Simulation summary

Formula  Case  Theory  Hf 5d character of the excess-electron orbital in the relaxed anion [%]  Hf 6s character of the excess-electron orbital in the relaxed anion [%]  Excess-electron MO fraction outside the free atoms' occupied AO shells (optimized anion) [%]  RMS radius of the excess-electron orbital in the relaxed anion [angstrom]
gaseous HfOI2  name: diiodooxohafnium  ωB97M-V//ωB97X-D3(BJ)  59  34  5  1.8
gaseous HfClBr  name: bromochlorohafnium  ωB97M-V//ωB97X-D3(BJ)  89  4  6  1.5